Q: What does r2SCAN give for a pair made of C on the O site and Si on the Hf site (CO–SiHf) in monoclinic hafnia [P2_1/c] (on O bonded to 4 Hf at 2.20 Å on average, magnetization 1 μB per cell at charge +1 and 0 μB per cell at charge 0) (remark: it has rearranged away from the named sites; one charge is never the lowest (negative U); such values missed their lab check)?
A: The emission FWHM at 0 K for electron capture in charge state +1 is 0.50 eV.